Calculated properties

compound, symmetry, functional, E_form [eV atom⁻¹]
V₄Cs₂O₉, I4̄2d, r2SCAN meta-GGA, -2.61